Simulation summary

PET-OMat-S (machine-learned potential) run on CrNaO2 (chromium sodium oxide) (space group R-3m), at 10 GPa finished: volume per atom = 11.9 Å3/atom
rSCAN run on KSrVO4 (potassium strontium vanadium oxide) (space group Pnma), under biaxial strain of -3% in the (100) plane finished: theoretical E_gap = 4.11 eV
r²SCAN run on NiGe (nickel germanide) (space group P63/mmc) finished: K0 = 154 GPa
r²SCAN run on HfGeSi2O8 (space group Pmmm), at 5 GPa finished: mh* (harmonic average over directions) = 1.652 m_e